Computed values

cubic ZrO2 (Fm-3m), at 6 GPa by PBEsol → lowest ω_opt(Γ) (< 0 if imaginary) 272.7 cm⁻¹
ScTeCl, two-dimensional structure, biaxially strained in plane by +1% by PBEsol (remark: without LO-TO splitting) → highest Γ-point phonon frequency 291 cm⁻¹
SnSi2C3 (I-4m2), -2.4% biaxial strain parallel to (001) by PBEsol → lattice strain Δd/d_0 of the (001) planes 1.883 %
GeSi2N4 (Pm), -2% uniaxial strain along [001] by GFN1-xTB (tight binding) → mean atomic volume 12 Å³/atom